the gas-phase ion-pair formation e⁻ + AsCl2(OtBu) → AsCl(OtBu)⁺ + Cl⁻ + e⁻ was studied in ωB97M-V//ωB97X-D3(BJ) (remark: not checked against measurements), where its thermochemical threshold Eth(0 K) equals 7.13 eV.
the gas-phase dissociative ionization e⁻ + SbO(OH) → Sb(OH)⁺ + O + 2 e⁻ was studied in CCSD(T)//ωB97X-D3(BJ) (remark: not checked against measurements), where its thermochemical threshold Eth(0 K) equals 12.84 eV.
Within CCSD(T)//ωB97X-D3(BJ), the gas-phase electron-impact dissociative ionization e + CoCl(NH₂) → CoCl⁺ + NH₂ + 2e (remark: not checked against measurements) is found to have a thermochemical threshold Eth(0 K) of 12.16 eV.
Within ωB97M-V//ωB97X-D3(BJ), the gas-phase dissociative ionization e⁻ + SiMeI2 → SiMeI⁺ + I + 2 e⁻ (remark: not checked against measurements) is found to have a thermochemical threshold Eth(0 K) of 10.06 eV.
Within r2SCAN-D4//ωB97X-D3(BJ), the gas-phase dissociative electron attachment e⁻ + SnCl3(OEt) → SnCl3 + OEt⁻ (remark: not checked against measurements) is found to have a thermochemical threshold Eth(0 K) of 1.30 eV.
the gas-phase dissociative ionization e⁻ + BBr3(NCMe) → BBr3⁺ + MeCN + 2 e⁻ (NCMe: acetonitrile) was studied in ωB97M-V//ωB97X-D3(BJ) (remark: not checked against measurements), where its thermochemical threshold Eth(0 K) equals 10.83 eV.
the gas-phase dissociative electron attachment e⁻ + NEtMe2 → CH2NMe2⁻ + CH3 (parent molecule: ethyldimethylamine) was studied in r2SCAN-D4//ωB97X-D3(BJ) (remark: not checked against measurements), where its thermochemical threshold Eth(0 K) equals 3.46 eV.
the gas-phase dissociative ionization e⁻ + dmp → CH2NMe2⁺ + C2H4 + 2 e⁻ (parent molecule: 3-dimethylaminopropyl radical) was studied in B2GP-PLYP-D3(BJ)//ωB97X-D3(BJ) (remark: not checked against measurements), where its thermochemical threshold Eth(0 K) equals 6.04 eV.